{"compound": "Pb2Ge2SeTe3", "space_group": "R-3m", "method": "DFT (LDA)", "formation energy from the elements [eV atom⁻¹]": -0.22}
{"compound": "V2Rh3", "space_group": "Immm", "method": "DFT-PBEsol", "volume [A^3/atom]": 13.3}
{"compound": "BaCa2Zn", "space_group": "P4/mmm", "method": "HISS+SOC", "volume [A^3/atom]": 39.4}
{"compound": "Ni2CuGa3", "space_group": "P-3m1", "method": "mBEEF", "N(E) within ~0.2 eV of E_F [states/eV per atom]": 0.286}
{"compound": "CaAuGa6", "space_group": "P4/mmm", "method": "MACE-MPA-0 (machine-learned potential)", "Hill shear modulus [GPa]": 18.33, "E_VRH [GPa]": 49.38, "elastic stiffness c11 [GPa]": 70.90, "elastic stiffness c12 [GPa]": 36.19, "elastic stiffness c13 [GPa]": 48.64, "elastic stiffness c33 [GPa]": 81.53}
{"compound": "CuAg2C3N3Se3", "space_group": "Cm", "method": "DFT-PBEsol", "volume [A^3/atom]": 22.5}
{"compound": "MgLaPd2Al", "space_group": "I-4m2", "method": "DFT (LDA)", "volume [A^3/atom]": 19.5}
{"compound": "GaAl2B2N5", "space_group": "R3m", "method": "PET-OMat-S (machine-learned potential)", "frequency of the lowest Γ-point optical mode (negative values denote imaginary frequencies) [cm^-1]": 116.2}